Computed values

formula & symmetry & case & functional & remark & result \\
\hline
orthorhombic Nb$_2$Ni$_2$SiGe & Imma, no. 74 & - & MACE-MPA-0 (machine-learned potential) & - & bulk modulus 194 GPa \\
tetragonal In$_2$GaAlAs$_4$ & P-4m2, no. 115 & with the lattice vectors of In$_2$GaAlSb$_4$ & PBEsol & - & lowest optical-branch frequency at the BZ center (negative for an imaginary mode) 48.17 cm-1 \\
orthorhombic SnGeO$_4$ & Cmmm, no. 65 & - & HSE06 & - & calculated E$_{gap}$ 2.93 eV \\
Ti3Mo3IrCu & R3 & - & PET-MAD-S 1.6 (machine-learned potential) & - & lowest optical-branch frequency at the BZ center (negative for an imaginary mode) 113.5 cm-1 \\
hexagonal W$_3$VC$_4$ & P-6m2, no. 187 & - & HISS & - & density of states within about 0.2 eV of the Fermi energy 0.245 states/eV per atom \\
orthorhombic In$_3$Ga$_2$AlSb$_6$ & Pmm2, no. 25 & - & r2SCAN & - & calculated lowest direct bandgap 0.341 eV \\
hexagonal TiSiC$_2$ & P6$_3$mc, no. 186 & external pressure of 5 GPa & PET-OMAD-S+D3(BJ) (machine-learned potential) & - & average volume per atom 11.1 Å³/atom \\
orthorhombic Sc$_2$NiSb & Amm2, no. 38 & - & AM05 & - & E$_f$ -0.67 eV atom⁻¹ \\
YCdSi & P-62m & on the lattice of YAgSi & HSE06 & - & calculated E$_{gap}$ 0.00 eV \\
orthorhombic SrCaRu$_4$P$_4$ & Cmmm, no. 65 & - & PET-OMAD-S (machine-learned potential) & - & average volume per atom 16.7 Å³/atom \\
rhombohedral NaLi$_2$BiBr$_6$ & R-3, no. 148 & (0001) plane strained biaxially by +2.25% & PBEsol+D3 & - & elastic strain energy 3.641 meV per atom; ⟨σ$_∥$⟩ (tension positive) 0.931 GPa \\
tetragonal BaCuAlSi$_2$ & I-4m2, no. 119 & - & LDA & without LO-TO splitting & highest Γ-point phonon frequency 368 cm-1 \\
Sc2CuAuC & P4/mmm & at 4 GPa & HSE03 & - & lowest optical-branch frequency at the BZ center (negative for an imaginary mode) 69.88 cm-1 \\
tetragonal HfSnO$_4$ & I-4m2, no. 119 & +1.6% (110) biaxial strain, out-of-plane dimension fixed & PBEsol & - & elastic strain energy 7.396 meV per atom; ⟨σ$_∥$⟩ (tension positive) 5.562 GPa \\
tetragonal KAuS$_2$ & P4/mbm, no. 127 & - & r2SCAN & - & electron effective mass m* 0.68 mₑ \\
Ti2Ag3 & C2/m & - & PBEsol & - & E$_f$ 0.07 eV atom⁻¹ \\